Simulation summary

When V2Co3NiSi6 [R3m] is calculated with vdW-DF-C09, the near-Fermi-level density of states (DOS, window half-width ≈ 0.4 eV) is 0.428 states/eV per atom. When CoGe2 [Cmce] (+1.5% biaxial strain in the (100) plane) is calculated with PBEsol, the near-Fermi-level density of states (DOS, window half-width ≈ 0.4 eV) is 0.471 states/eV per atom, the strain energy is 4.933 meV atom⁻¹ and the mean biaxial stress (tension positive) is 3.793 GPa.